Computed values

* slab model of the monoclinic Hf0.5Zr0.5O2 (100) surface (P21/c, free-standing, 6 cation layers), Hf and Zr ordered on alternate planes, bare 2×1 slab: r2SCAN+rVV10 (remark: not checked against measurements; the k-mesh can miss a band edge) average ionization potential of the two surfaces 7.53 eV, depth of the conduction band minimum below the vacuum level, averaged over both faces 3.54 eV, calculated bandgap (counting any surface states) 3.99 eV
* slab model of the monoclinic HfO2 (-101) surface (P21/c, free-standing, 8 cation layers), O adatoms bound as peroxide, 1 per 35 Å² on each surface: one-shot HSE06 on r2SCAN+rVV10 orbitals and geometries (remark: this method missed its lab check; the k-mesh can miss a band edge) ionization energy from the bulk VBM averaged over both surfaces 9.11 eV
* vacuum-separated ZrO2 (110) slab containing 6 cation planes and constructed from the tetragonal structure (space group P42/nmc), hkl in the 3.6 × 3.6 × 5.2 Å cell setting, NH-for-O substitution at 1 per 26 Å² on each face: one-shot HSE06 on r2SCAN+rVV10 orbitals and geometries (remark: this method missed its lab check; it may have no barrier to the lower form; sensitive to the arrangement of H; only metastable; the k-mesh can miss a band edge) ionization energy from the bulk VBM averaged over both surfaces 7.86 eV